DFT results

[PBE] Sr2TiSnO6 in Fm-3m, +0.5% biaxial strain in the (110) plane: density = 5.549 g/cm³, mean distance to the nearest neighbour = 2.152 Å, shortest distance from O to its first shell of neighbours = 1.968 Å, longest distance from O to its first shell of neighbours = 2.066 Å, strain normal to the (110) plane = -0.337 %
[PBEsol] FeCo in R-3m: density = 8.796 g/cm³, mean distance to the nearest neighbour = 2.476 Å, lattice constant a = 2.492 Å, lattice constant c = 12.09 Å, mean distance from the Co site to its 12 nearest neighbours = 2.484 Å [observed: FeCo (wairauite, Pm-3m): density 8.23 g/cm³ (calculated from X-ray cell)]
[PBE] Pb3C2Ge in P3m1: density = 8.409 g/cm³, mean distance to the nearest neighbour = 2.399 Å, lattice constant a = 3.986 Å, lattice constant c = 10.31 Å, mean distance from the Pb site to its first shell of neighbours = 2.385 Å
[PBEsol] B2 AlPd in Pm-3m, +0.8% uniaxial strain along [110]: density = 7.846 g/cm³, mean distance to the nearest neighbour = 2.631 Å, shortest distance from Pd to its first shell of neighbours = 2.631 Å, longest distance from Pd to its first shell of neighbours = 2.644 Å, mean transverse strain = -0.280 % [observed: unstrained AlPd (cubic, Pm-3m): density 7.812 g/cm³ (phase stable above 1128 K, X-ray)]
[PBEsol] MnFeCoSn in F-43m, -1.5% strain applied along the [110] axis: density = 9.467 g/cm³, mean distance to the nearest neighbour = 2.529 Å, shortest distance from Mn to its first shell of neighbours = 2.526 Å, longest distance from Mn to its first shell of neighbours = 2.559 Å, mean transverse strain = 0.504 %
[rev-vdW-DF2] Ge2Fe2O5 in P-3m1: density = 5.138 g/cm³, mean distance to the nearest neighbour = 1.992 Å, lattice constant a = 3.225 Å, lattice constant c = 12.09 Å, mean distance from the Fe site to its 6 nearest neighbours = 2.384 Å
[PBEsol] Al3P2As in C222: density = 2.837 g/cm³, mean distance to the nearest neighbour = 2.387 Å, lattice constant a = 5.540 Å, lattice constant b = 16.61 Å, lattice constant c = 5.540 Å
[PBEsol] Pb3Zr2Se7 in I4/mmm: density = 6.823 g/cm³, mean distance to the nearest neighbour = 2.708 Å, lattice constant a = 5.183 Å, mean distance from the Se site to its first shell of neighbours = 2.611 Å
[PBE] Cr2CoTl in Fm-3m: density = 9.574 g/cm³, mean distance to the nearest neighbour = 2.745 Å, lattice constant a = 6.340 Å, mean distance from the Tl site to its 8 nearest neighbours = 2.745 Å
[PBEsol] Cu4Cl3Br in P4/mmm: density = 5.758 g/cm³, mean distance to the nearest neighbour = 2.728 Å, lattice constant a = 3.171 Å, lattice constant c = 12.63 Å, mean distance from the Cu site to its first shell of neighbours = 2.866 Å
[PBEsol] Hg4SeTe3 in R3m: density = 7.909 g/cm³, mean distance to the nearest neighbour = 2.760 Å, lattice constant a = 4.547 Å, lattice constant c = 44.48 Å, mean distance from the Hg site to its 4 nearest neighbours = 2.784 Å
[PBEsol] CuSnP2 in I-42d: density = 4.893 g/cm³, mean distance to the nearest neighbour = 2.315 Å, lattice constant a = 5.470 Å, lattice constant c = 11.08 Å, mean distance from the Cu site to its 4 nearest neighbours = 2.242 Å